DFT results

According to r2SCAN, a Ga atom (neighbours O at 1.83, 1.85, 1.88 and 1.90 Å; nearest metal In at 3.02 Å; 4.47 Å from the defect) at an O vacancy (charge +1; the missing O was bonded to 2 In and 2 Ga; nearest metals In at 2.0 Å, Ga at 2.1 Å, Ga at 2.3 Å, In at 2.6 Å and Zn at 2.9 Å) in amorphous InGaZnO4 (a-InGaZnO4) (remark: a learned potential made the glass; it may ionize in a larger cell; this form is never the stable one in HSE06) has a local s spin magnetization inside the PAW sphere of 0.009 electrons, an atomic p spin population (PAW sphere) of 0.007 electrons and a d-projected spin population within the atomic PAW sphere of 0.002 electrons.